Calculated properties

crystal  space group  system  theory  remark  result  experiment
InAlP2  P3m1  -3% biaxial strain in the (0001) plane  SCAN  -  hole mass (harmonic mean over directions) 0.331 m_e; energy relative to the unstrained cell 23.70 meV/atom; mean in-plane stress, positive in tension -5.666 GPa  -
BeZnS2  P3m1  -  rSCAN  -  hole mass (harmonic mean over directions) 0.574 m_e  -
Al4P3As  P-4m2  -  r2SCAN  -  hole mass (harmonic mean over directions) 0.341 m_e  -
antifluorite Rb2S  -  at 6 GPa  PBEsol  doubtful  hole mass (harmonic mean over directions) 1.849 m_e  -
ZrPtGe  F-43m  -  PW91  -  hole mass (harmonic mean over directions) 0.375 m_e; shear modulus (Hill average) 58.57 GPa; Young's modulus (Hill average) 154.8 GPa; elastic constant C11 201.5 GPa; elastic constant C12 115.5 GPa  -
zinc-blende InP  F-43m  -0.75% biaxial strain in the (001) plane  LDA  -  hole mass (harmonic mean over directions) 0.092 m_e  unstrained InP (F-43m): hole mass 0.64 m_e (weighted average)
rutile SnO2  P4_2/mnm  at 1.5 GPa  PBE+SOC  -  hole mass (harmonic mean over directions) 1.419 m_e  -
BAl2PAs2  P3m1  -  PBEsol  -  hole mass (harmonic mean over directions) 0.242 m_e; shear modulus (Hill average) 51.37 GPa; Young's modulus (Hill average) 129.1 GPa; elastic constant C11 155.5 GPa; elastic constant C12 48.36 GPa  -